Calculated properties

r2SCAN meta-GGA run on SiC (space group P6_3mc, #186), fluorine interstitial at the 90-degree C-core basal-plane Shockley partial, 4H polytype, Burgers vector 1/3⟨1-100⟩, line along ⟨11-20⟩, glide plane (0001), core structure: glide set, with the single-period reconstruction, one defect per 12.3 Å of line finished: shortest interatomic distance to F at the core in charge state +2 = 1.76 Å, Löwdin charge on F at the dislocation core in charge state +2 = -0.39 e, separation between the most favourable binding site and the centre of the dislocation core in charge state +2 = 1.4 Å, percentage excess in Voronoi volume, in the pristine core, at its preferred site in charge state +2 = -1.8 %
r2SCAN meta-GGA run on Ge (space group Fd-3m, #227), F on an interstitial site at the Shockley partial with a 30° angle between Burgers vector and dislocation line, Burgers vector 1/6⟨112⟩, line along ⟨110⟩, glide plane (111), core structure: glide set, with its core atoms paired along the line, one defect per 16.1 Å of line finished: shortest interatomic distance to F at the core in charge state -1 = 1.96 Å, Löwdin charge on F at the dislocation core in charge state -1 = -0.57 e, separation between the most favourable binding site and the centre of the dislocation core in charge state -1 = 0.4 Å, percentage excess in Voronoi volume, in the pristine core, at its preferred site in charge state -1 = 4.9 %
r2SCAN meta-GGA run on Si (space group Fd-3m, #227), interstitial fluorine atom at the Frank partial dislocation bounding an extrinsic stacking fault, Burgers vector 1/3⟨111⟩, line along ⟨110⟩, fault plane (111), core structure: 5/7 ring, with every atom fourfold, one defect per 15.4 Å of line finished: shortest interatomic distance to F at the core in charge state +1 = 1.81 Å, Löwdin charge on F at the dislocation core in charge state +1 = -0.42 e, separation between the most favourable binding site and the centre of the dislocation core in charge state +1 = 2.8 Å, percentage excess in Voronoi volume, in the pristine core, at its preferred site in charge state +1 = 3.8 %